Computed values

AlH(CH₃)(ads) on (Al,Co)-terminated CoAl(110) with CH₂CHCH₂(ads) already present at 3.3 nm⁻², slab area 0.91 × 10⁻¹⁴ cm² per cell; RPBE//rev-vdW-DF2 (remark: the same calculation in rev-vdW-DF2 missed its lab check on clean surfaces); formation energy relative to Al(s) and CH₄(g): -0.88 eV; adsorption energy difference from the bare surface (positive if weaker): 0.24 eV
near-interface V_Si at SiO₂/relaxed Si₀.₅Ge₀.₅(001), 8.9 Å into Si₀.₅Ge₀.₅ from interface 2, site bonded to 2 Ge + 2 Si, EF at the Si₀.₅Ge₀.₅ VBM, against Si; HSE06 (remark: one site in one model; not converged with the cell's size; not checked against measurements); formation energy of the -1 charge state: 4.08 eV
CHOH adsorbed on Rh(111) precovered with 1.9 (EtCp) per nm², 1.57 nm² cell; rev-vdW-DF2 (remark: this method missed its lab check on clean surfaces); formation energy E_f with respect to gaseous CH₄, H₂O and H₂: 1.27 eV
fluorine incorporated in place of oxygen in a low-density amorphous InGaZnO₄ network (mass density 5.53 g/cm³), O site with d(O–Ga) = 1.90 Å, d(O–Zn) = 2.02, 2.12 Å and d(O–In) = 2.11 Å in the defect-free cell, εF at CBM, μ = ½E(F₂) and ½E(O₂); HISS (remark: a learned potential made the glass; not checked against measurements; one site in one model; it settled at another place or with other bonds); energy required to form the defect in charge state +1: -0.82 eV
near-interfacial C-site Si in the SiO₂/4H-SiC(112̄0) system, 0.5 Å into the 4H-SiC from interface 1, at a site bonded to 4 Si, Fermi level at the VBM of 4H-SiC, against Si and graphite; HISS (remark: one site in one model; includes a wider rearrangement of the stack; involves a charge that breaks a bond of the interface's own; not checked against measurements); formation energy of the +1 charge state: 2.99 eV; formation energy of the -1 charge state: 7.58 eV; formation energy of the -2 charge state: 10.87 eV
H_ad on the Si-terminated Mo₃Si(110) slab already carrying 11.8 N adatoms per nm², slab area 1.35 × 10⁻¹⁴ cm² per cell; optB88-vdW//rev-vdW-DF2 (remark: the same calculation in rev-vdW-DF2 missed its lab check on clean surfaces; the surface itself rearranges; the layer rearranges into a higher form than its reference, and a lower one may exist; the layer has a lower arrangement that the search missed; may include a further rebuilding of the surface); formation energy relative to H₂(g): -1.17 eV; adsorption energy difference from the bare surface (positive if weaker): -1.15 eV
absorbed moisture (a single H2O, molecular or as two -OH groups) in amorphous indium-gallium-zinc oxide with a metal atom ratio of 1:1:4, averaged over sites adjacent to cavities, Fermi level at the CBM, with respect to gaseous H₂O; DD-PBE0 (remark: a learned potential made the glass; not checked against measurements, and a related check on crystals missed; without dispersion); formation enthalpy, charge 0, molecule intact: -0.48 eV
Ni adatom on the Al-terminated (101̄1) surface of Ni₂Al₃; optB88-vdW//rev-vdW-DF2 (remark: the same calculation in rev-vdW-DF2 missed its lab check; a site beneath the surface is lower); E_form relative to bulk Ni: -0.13 eV
nitrogen vacancy near the Si₃N₄/GaN(11̄00) interface, 0.5 Å into the GaN from interface 2, at a site bonded to 3 Ga + 1 Si, Fermi level at the VBM of GaN, against N2 molecules; HISS (remark: one site in one model; not checked against measurements); formation energy of the +1 charge state: 1.87 eV; formation energy of the 0 charge state: 4.82 eV; formation energy of the -1 charge state: 7.73 eV; formation energy of the -2 charge state: 12.52 eV; formation energy of the -3 charge state: 17.09 eV
nitrogen on the oxygen site near the interface of a-Al₂O₃ on a-InGaZn₄O₇, 0.3 Å into the amorphous Al2O3 from interface 1, at a site bonded to 1 Al + 1 Ga + 2 Zn, Fermi level at the VBM of amorphous InGaZn4O7, against N2 molecules and O2 molecules; HISS (remark: one site in one model; includes a wider rearrangement of the stack; not converged with the cell's size; an unsure charge correction; not checked against measurements); formation energy of the +5 charge state: -2.79 eV
Ni(CH2CHCH2)Cp adsorbed on Al/Ni-terminated NiAl(110) precovered with 5.3 CH3 per nm², slab area 0.94 × 10⁻¹⁴ cm² per cell; RPBE//rev-vdW-DF2 (remark: the same calculation in rev-vdW-DF2 missed its lab check on clean surfaces); ΔEf (ref. gaseous Ni(C3H5)(C5H5)): 0.34 eV; adsorption energy difference from the bare surface (positive if weaker): 0.16 eV
Ga vacancy near the interface of Si₃N₄ on polar Al₀.₂₅Ga₀.₇₅N, 3.2 Å into the Al0.25Ga0.75N from interface 1, the metal face, (0001), of Al0.25Ga0.75N against Si3N4, at a site bonded to 4 N, Fermi level at the VBM of Al0.25Ga0.75N, against α-Ga; HISS (remark: one site in one model; a broken-symmetry spin state; a hybrid's energy for a metal is a doubtful reference; not checked against measurements); formation energy of the +1 charge state: 5.94 eV